Simulation summary

Task: estimate the r2SCAN+U result for CuMn3O4 (C2/m).
Answer: modulus of rigidity 28 GPa and Young's modulus 77 GPa

Q: What does r2SCAN meta-GGA give for AlB2-type TiB2 (P6/mmm)?
A: The modulus of rigidity is 268 GPa and the Young's modulus is 599 GPa.
When it is measured, the shear modulus is 259 GPa (hexagonal, average shear modulus) and the Young's modulus is 560 GPa (298 K).

Q: What does r2SCAN meta-GGA give for Cr6CN3 (R3)?
A: The modulus of rigidity is 115 GPa and the Young's modulus is 286 GPa.

Task: estimate the r2SCAN meta-GGA result for Hf4Ta5W10 (R3m).
Answer: modulus of rigidity 89 GPa and Young's modulus 236 GPa

Task: estimate the r2SCAN meta-GGA result for WRe4OsC4 (P-6m2).
Answer: modulus of rigidity 267 GPa and Young's modulus 661 GPa

Task: estimate the r2SCAN meta-GGA result for NaTiVN3 (Pc).
Answer: modulus of rigidity 99 GPa and Young's modulus 240 GPa

Task: estimate the r2SCAN+U result for Cr5VO10 (P1).
Answer: modulus of rigidity 109 GPa and Young's modulus 278 GPa

Task: estimate the r2SCAN meta-GGA result for La2MgMoO6 (P2_1/c).
Answer: modulus of rigidity 68 GPa and Young's modulus 178 GPa

Q: What does r2SCAN meta-GGA give for Ba3Mg4Hg2Bi6 (C2/m)?
A: The modulus of rigidity is 20 GPa and the Young's modulus is 50 GPa.

Task: estimate the r2SCAN meta-GGA result for La4As3 (I-43d).
Answer: modulus of rigidity 31 GPa and Young's modulus 81 GPa

Task: estimate the r2SCAN+rVV10 result for Ba6Ca3SiSb2N2 (P-3m1).
Answer: modulus of rigidity 20 GPa and Young's modulus 50 GPa

Task: estimate the r2SCAN meta-GGA result for L12 NbRh3.
Answer: modulus of rigidity 159 GPa and Young's modulus 400 GPa

Task: estimate the r2SCAN+U result for YMoO3 (Pnma).
Answer: modulus of rigidity 71 GPa and Young's modulus 190 GPa

Task: estimate the r2SCAN meta-GGA result for Fe5NiRh3Ga (Amm2).
Answer: modulus of rigidity 68 GPa and Young's modulus 182 GPa

Q: What does r2SCAN meta-GGA give for PbI2 (Fm-3m)?
A: The modulus of rigidity is 7 GPa and the Young's modulus is 19 GPa.
Experimentally, PbI2 (CdI2 type, P-3m1) has a shear modulus of 6.59 GPa (298 K, Hill average of single-crystal elastic constants, Brillouin scattering).

Q: What does r2SCAN meta-GGA give for MnPt2 (I41/amd)?
A: The modulus of rigidity is 89 GPa and the Young's modulus is 232 GPa.

Task: estimate the r2SCAN+U result for Mg2HgNi3O6 (R-3m).
Answer: modulus of rigidity 39 GPa and Young's modulus 110 GPa

Q: What does r2SCAN meta-GGA give for Ba4Mn2TiSnO11 (P4_2/mmc)?
A: The modulus of rigidity is 82 GPa and the Young's modulus is 207 GPa.

Task: estimate the r2SCAN meta-GGA result for La2Co4Cu5Ag (Cmmm).
Answer: modulus of rigidity 41 GPa and Young's modulus 109 GPa

Task: estimate the r2SCAN+U result for VOF (P2_12_12_1).
Answer: modulus of rigidity 89 GPa and Young's modulus 229 GPa

Task: estimate the r2SCAN meta-GGA result for Mn3Fe13 (Amm2).
Answer: modulus of rigidity 64 GPa and Young's modulus 165 GPa

Q: What does r2SCAN meta-GGA give for β-Ca2SiO4 (P2_1/c)?
A: The modulus of rigidity is 56 GPa and the Young's modulus is 145 GPa.
Experiment gives Ca2SiO4 (phase not stated) a Young's modulus of 140 GPa.

Task: estimate the r2SCAN meta-GGA result for C14 Laves phase TiFe2.
Answer: modulus of rigidity 87 GPa and Young's modulus 218 GPa

Q: What does r2SCAN+rVV10 give for LaSbS (P2_1/m)?
A: The modulus of rigidity is 43 GPa and the Young's modulus is 108 GPa.